NiAl2S4 (space group C2/m) by WC (remark: not the ground state; doubtful) => density of states N(E) averaged over approximately EF ± 0.2 eV 0.446 states/eV per atom
VTa2SiC4 (space group R3m) by r2SCAN => volume 10.0 Å³ per atom